1. TaK₃O₈ (I4̄2m), +0.75% biaxial strain in the (001) plane: r2SCAN+D3(BJ)-ATM (remark: doubtful) hole effective mass mh* harmonically averaged over directions 3.898 m0
2. PbHfCd₂O₆ (I4/m): PBE (remark: doubtful) hole effective mass mh* harmonically averaged over directions 3.044 m0
3. Zn₃CaO₄ (Pmm2): r2SCAN hole effective mass mh* harmonically averaged over directions 5.065 m0, energy relative to the I4̄2m ordering 11.92 meV atom⁻¹
4. Hf3Si3N8 (Imm2), at 4 GPa: LDA (remark: doubtful) hole effective mass mh* harmonically averaged over directions 2.418 m0
5. Sn₃CdO₄, 2D form: LAK hole effective mass mh* harmonically averaged over directions 5.204 m0
6. Sc₄ZnCdO₈ (F4̄3m), on the lattice of CdZnIn4O8: RPBE (remark: doubtful) hole effective mass mh* harmonically averaged over directions 0.975 m0
7. ZrHf₂S₆ (C2/m), +0.5% biaxial strain in the (001) plane: LDA hole effective mass mh* harmonically averaged over directions 0.616 m0
8. AlGa₃In₄N₈ (Pm): PBE hole effective mass mh* harmonically averaged over directions 0.218 m0